DFT results

compound & space group & case & theory & remark & result \\
\hline
Pt6PdSn & P4/mmm & neutral Sn vacancy, 32-atom cell, from the pure elements & r2SCAN+D3(BJ)+SOC & - & defect formation energy 2.4 eV \\
monoclinic BaSbAs & #11 & Ba-site La (LaBa), substitution level 1/8 & r2SCAN & - & DOS within ~0.4 eV of E$_{F}$ 0.273 states/eV per atom \\
Sc10Sn3Sb3 & P31m & - & r2SCAN+D3(BJ) & - & DOS within ~0.4 eV of E$_{F}$ 0.739 states/eV per atom \\
stannite Cu$_{2}$ZnGeTe$_{4}$ & - & Ge-site Mn (MnGe), substitution level 1/4 & HSE06 & - & substitutional energy 0.0 eV \\
tetragonal Pt$_{3}$Ag$_{2}$ & #139 & (101) face, 8.3 Å thick & GAM & - & electron work function 4.7 eV \\
tetragonal Mg$_{2}$Rh$_{5}$AlB$_{2}$ & #127 & B-site Ga (GaB), substitution level 1/8 & PBEsol & - & DOS within ~0.4 eV of E$_{F}$ 0.292 states/eV per atom \\
AlSiO$_{3}$ & - & (10$\bar{1}$0)-oriented film, ~8 Å thick, indexed on the ordered crystal's axes, outermost O replaced by S & N12-SX & - & CBM depth below vacuum 2.1 eV \\
orthorhombic Sc$_{2}$Si$_{3}$ & #43 & Sc-site Ta (TaSc), substitution level 1/12 & r2SCAN & - & lattice constant a 8.987 angstrom; unit cell dimension b 13.64 angstrom; c 5.307 angstrom; average distance from the dopant site to its 9 nearest neighbors 2.799 angstrom; relative change in volume per atom -1.481 % \\
orthorhombic ordered Ga$_{0.75}$Al$_{0.25}$N & #25 & N-site O (ON) (next to 1 Al and 3 Ga), substitution level 1/16 & MACE-MPA-0+D3(BJ) (machine-learned potential) & - & substitutional energy -2.0 eV \\
AgCrTe2 & R-3m & (11-20) surface, 5.9 Å film & HSE06 & - & magnetic moment 0.8 μ_B/atom \\
hexagonal Hf$_{4}$SnAsN$_{2}$ & #187 & - & r2SCAN & - & lattice constant a 3.338 angstrom; c 13.20 angstrom \\
cubic NbCo$_{2}$Cu & #225 & (110) face, 10.2 Å thick & PBEsol & - & electron work function 4.7 eV \\
hexagonal ZrNbRuC & #187 & (11$\bar{2}$0) face, 6.2 Å thick & PBEsol & - & surface energy per unit area 2.4 J m-2 \\
cubic NbW$_{2}$Mo & #216 & - & HSE06 & doubtful: it includes the strain energy of another functional's geometry & ΔE$_{f}$ -0.1 eV atom⁻¹ \\
cubic SrIrSi & #198 & (001) face, 9.7 Å thick & PBEsol & - & electron work function 2.1 eV \\
rhombohedral BaHfS$_{3}$ & #167 & neutral Ba-site vacancy (VBa), supercell of 30 atoms & PBEsol & - & calculated maximum gap around the Fermi energy 1.021 eV; calculated HOMO-LUMO energy gap ΔE$_{HL}$ 0.000 eV \\